First-principles data

LDA run on Ba₂GeO₄ in P2₁/m, #11 finished: volume = 16.9 A^3/atom
r2SCAN run on PuRh₃ in Pm-3m, #221, (111) surface, slab thickness = 4.5 Å finished: γ_surf = 1.87 J m⁻²
PET-OMat-S (machine-learned potential) run on Co3Pt3Ni2 in Immm, (100) surface, 7.3 Å film finished: γ_surf = 2.23 J m⁻²
GW (G₀W₀@HSE06) run on Li₃AlGa₂O₆ in Cm, #8 finished: calculated band gap E_g = 4.05 eV
r2SCAN run on LaAuO in R-3m, #166, (11-20) surface, slab thickness = 10.1 Å finished: γ_surf = 0.74 J m⁻²
HSE06 run on GaAl4PAs4 in Imm2, (100) surface, 8.0 Å film finished: calculated band gap E_g = 1.90 eV
r2SCAN run on Sc₆Ru₅Co in Immm, #71, neutral antisite Co on the Ru sublattice (Co_Ru) (site 2 of 3), 24-atom host supercell, chemical potentials taken from the elemental phases finished: formation energy E_f = 0.62 eV
HSE12 run on W₂MnB₂ in P4/mbm, #127, Fe-for-Mn substitution (Fe_Mn), substituted fraction x = 1/6 (remark: not the ground state) finished: near-Fermi-level density of states (DOS, window half-width ≈ 0.4 eV) = 0.242 states/eV per atom, spin polarization P close to the Fermi level = 29.14 %, M_tot per cell = 18.77 μ_B, maximum spin magnetic moment on a single atom = 3.563 μ_B
HSE06+D3(BJ) run on BaBi₄O₆Cl₂ in I4/mmm, #139, neutral missing O atom (v_O) (next to 4 Bi), 26-atom host supercell, chemical potentials taken from the elemental phases (remark: doubtful: it includes the strain energy of another functional's geometry) finished: formation energy E_f = 3.81 eV
vdW-DF run on LaInPo₂ in Amm2, #38 finished: calculated band gap E_g = 0.16 eV
r2SCAN+rVV10 run on NbCrN in P4/nmm, #129, Sn-for-Cr substitution (Sn_Cr), substituted fraction x = 1/8 finished: energy of substitution = 2.33 eV
r2SCAN run on CaLaPdAu in F-43m, #216 finished: lattice parameter a = 7.295 Å, volumetric mass density = 8.254 g cm⁻³, ⟨d_NN⟩ = 3.159 Å, minimum nearest-neighbour distance = 3.159 Å
LDA run on Ba2CuO3 in Immm, N substituting for O (next to 2 Cu), 1 in 15 finished: near-Fermi-level density of states (DOS, window half-width ≈ 0.4 eV) = 0.194 states/eV per atom
LDA run on Ag₂Sn₂SiGeSe₈ in C2, #5 (remark: doubtful: it includes the strain energy of another functional's geometry) finished: E_f = -0.17 eV per atom
MEAM (force field) run on Cr5Mn in C2/m, (100) surface, 12.6 Å film finished: γ_surf = 2.29 J m⁻²
BLYP run on Zn₂ZrGe₂ in Cmcm, #63 (remark: doubtful: it includes the strain energy of another functional's geometry) finished: E_f = -0.15 eV per atom
PBEsol run on Ti5Mo3C2N2 in C2, neutral Ti vacancy (site 1 of 4), 36-atom cell finished: near-Fermi-level density of states (DOS, window half-width ≈ 0.4 eV) = 0.552 states/eV per atom
DD-r2SCANH run on Be₂Zn₃SSe₄ in Cm, #8, neutral S interstitial (Sᵢ), 30-atom host supercell finished: calculated largest E_g near the Fermi energy = 3.844 eV, calculated E_LUMO − E_HOMO = 3.844 eV
HSE06 run on Ca₄Pd₂N in I4/mmm, #139, (100) surface, slab thickness = 7.0 Å (remark: doubtful: it includes the strain energy of another functional's geometry) finished: γ_surf = 0.63 J m⁻²
SevenNet-l3i5 (machine-learned potential) run on CsK₃Sc₂In₂O₈ in C2/m, #12 finished: K_0 = 84 GPa
PBEsol run on Zr₂PtPdGa₂ in P-6m2, #187, (11-20) surface, slab thickness = 4.5 Å finished: γ_surf = 1.84 J m⁻²
PBEsol run on trirutile Ta₂VO₆, F-for-O substitution (F_O) (site 2 of 2), substituted fraction x = 1/24 (remark: not the ground state; doubtful: the moment doesn't fit the electron count, so bands are partly filled on this k-mesh) finished: M_tot per cell = 11.4 μ_B, maximum spin magnetic moment on a single atom = 1.963 μ_B
r2SCAN run on Ba₂Ru₇O₁₈ in P-1, #2, Au-for-Ru substitution (Au_Ru) (site 4 of 4), substituted fraction x = 1/7 (remark: doubtful: the cells may be in different spin or electronic states, so their differences needn't come from the stated change) finished: spin polarization P close to the Fermi level = -22.34 %, M_tot per cell = 5.15 μ_B
r2SCAN run on Zr5Ti3Co2Ag6 in I4mm finished: volume = 18.0 A^3/atom